Q: What does HSE06 ΔSCF on r2SCAN+rVV10 geometries give for a surface Al atom (bonded to 5 O; 0.7 Å below the adsorbate-free surface's top heavy atom) beside intact adsorbed MgCp2 on bare (0001) surface of α-Al2O3 (areal coverage of 0.73 per square nanometer) (remark: its lab check passed, but had no case like this; partly dissociated, with a bond stretched by over 18%)?
A: The Al 2p3/2 binding energy shift relative to the substrate peak is -0.14 eV.